Computed values

interface of SiGe (Ge fraction 0.65625) with SiGe (Ge fraction 0.34375), (110) orientation, at the in-plane lattice constant of Si0.59375Ge0.40625
functional: HSE06 + spin-orbit coupling
electron barrier from the first layer into the second: -0.119 eV
hole barrier from the first layer into the second: 0.292 eV
calculated first layer's gap: 0.840 eV
calculated second layer's gap: 1.01 eV